Formula & Method & Remark & Result \\
\hline
monolayer PtO2 stacked on monolayer CdPSe3 & HSE06 with r²SCAN's spin-orbit shift & - & computed lower sheet's gap 2.37 eV; computed upper sheet's gap 3.43 eV \\
TaB2 on a GaAs(001) substrate & r²SCAN with HSE06 band edges & this method failed a lab check: a barrier's change between two contacts on one III–V crystal; this method failed a lab check: a barrier's change between two nitrides or other such compounds on Si or Ge & electron barrier 0.556 eV; hole barrier 0.669 eV \\